DFT results

At the r2SCAN+rVV10 level, antipolar Pbca-ZrO$_2$ with 3.12% of the host cations replaced by barium and 1.56% of the oxygen sites left vacant to compensate (coherent with the (001) plane of the polar phase at -3% biaxial strain, in its own most stable orientation, one SQS supercell (Zr$_{31}$BaO$_{63}$)) shows a V per cation of 33.57 Å3 and a mean in-plane stress (tensile positive) of -3.4 GPa.
At the r2SCAN+rVV10 level, non-polar orthorhombic (Pbcn) Hf0.5Zr0.5O2 with Y on 6.25% of the cation sites and F on 3.12% of the anion sites (stress-free, one quasi-random Hf15Zr15Y2O62F2 cell) shows a V per cation of 36.81 Å3.
According to r2SCAN+rVV10, polar orthorhombic (Pca21) HfO2 with La on 6.25% of the cation sites and compensating vacancies on 1.56% of the O sites, with the dopants filling adjacent cation planes in turn, normal to the polar phase's c axis (stress-free, Hf30La2O63 cell, uniform polarization reversal through the tetragonal structure) (remark: the tetragonal structure is distorted) has an average volume per cation in the transition-state structure of 34.11 Å3 and a computed E$_g$ (at the transition state) of 4.26 eV.
According to r2SCAN+rVV10, antipolar orthorhombic (Pbca) HfO2 with Sr on 3.12% of the cation sites and compensating vacancies on 1.56% of the O sites (clamped to the polar phase's (111) plane at -3% biaxial strain, in its own lowest orientation, one quasi-random Hf31SrO63 cell) has a V per cation of 32.11 Å3 and a mean in-plane stress (tensile positive) of -12.1 GPa.
At the r2SCAN+rVV10 level, AlN with 16.7% cation-site Gd doping in the layered-hexagonal (h-BN-type) phase, layers held planar (epitaxially strained to the (0001) plane of the wurtzite phase at -3% biaxial strain, single Al$_{40}$Gd$_8$N$_{48}$ SQS) shows a V per cation of 24.38 Å3, an axial ratio of 1.835 and a mean in-plane stress (tensile positive) of -6.6 GPa.
According to r2SCAN+rVV10, the polar Pca2₁ phase of Hf$_{0.5}$Zr$_{0.5}$O$_2$ with 3.12 cat.% La and 3.12 cat.% Ta (zero stress, one Hf$_{15}$Zr$_{15}$LaTaO$_{64}$ SQS supercell, coherent switching path through the t-phase) has an average volume per cation in the transition-state structure of 33.90 Å3 and a computed E$_g$ (at the transition state) of 4.32 eV.
According to r2SCAN+rVV10, polar orthorhombic (Pca21) ZrO2 with Sr on 3.12% of the cation sites and compensating vacancies on 1.56% of the O sites ((111) film at -1% biaxial strain, one quasi-random Zr31SrO63 cell, uniform polarization reversal with oxygen crossing the cation planes, through Pbcm) has an average volume per cation in the transition-state structure of 33.20 Å3 and a computed E$_g$ (at the transition state) of 3.81 eV.
According to r2SCAN+rVV10, antipolar orthorhombic ZrO$_2$ (space group Pbca) in which aluminum substitutes for 3.12% of the cations and fluorine for 1.56% of the anions (no applied stress, one SQS realization with cell contents Zr$_{31}$AlO$_{63}$F) has a V per cation of 33.49 Å3.